DFT results

Q: What does HSE06 give for oxygen interstitial in a-InGaZnO4 (at a site where it rests at charge 0 as a peroxide ion, with O bonded to Ga at 1.86 Å, and O bonded to Zn at 2.01 Å, In at 2.15 Å) (remark: a learned potential made the glass; not checked against measurements, and a related check on crystals missed; a single hole may be bound too weakly; one site in one model)?
A: The effective U of the defect is -0.87 eV.